Calculated properties

LiIrCl6 (space group C2) | hybrid DFT (HSE06) | calculated minimum direct band gap 0.91 eV